DFT results

Task: estimate the DFT-PBEsol result for Mg3ZnSe4 (space group #38).
Answer: energy of formation -1.06 eV/atom

Task: estimate the DFT-HSE06 result for CoPt2Cu (space group #123).
Answer: elastic constant C13 160.5 GPa, elastic constant C33 216.2 GPa, elastic constant C44 85.46 GPa, largest spin moment on one atom 2.506 μB, Poisson's ratio (Hill average) 0.343 and longitudinal speed of sound in a polycrystal 4.215 km/s

Task: estimate the DFT-PBEsol result for ScMnCo4 (space group #216) (at the lattice parameters of YMnCo4).
Answer: mean distance to the nearest neighbour 2.550 Å and mean distance from the Sc site to its 16 nearest neighbours 2.867 Å

Task: estimate the DFT-PBEsol result for YCuOTe (space group #129).
Answer: static permittivity 19.6

Q: What does PET-OMat-S (machine-learned potential) give for Nb4C2SnS (space group #187)?
A: The elastic constant C44 is 112.8 GPa, the Poisson's ratio (Hill average) is 0.241, the longitudinal speed of sound in a polycrystal is 6.334 km/s, the transverse speed of sound in a polycrystal is 3.701 km/s and the elastic Debye temperature is 494.9 K.

Task: estimate the DFT-r2SCAN result for B5P4Sb (space group Imm2).
Answer: hole mass (harmonic mean over directions) 0.334 m_e

Q: What does r2SCAN+rVV10 give for Mo2SSeTe2 (space group #160) (under biaxial strain of -2.4% in the (0001) plane)?
A: The volume is 21.4 Å³/atom.

Task: estimate the DFT-PBEsol result for La2MnCo3Ge4 (space group #21) (remark: doubtful).
Answer: Poisson's ratio (Hill average) 0.269, longitudinal speed of sound in a polycrystal 4.970 km/s, transverse speed of sound in a polycrystal 2.796 km/s and elastic Debye temperature 361.7 K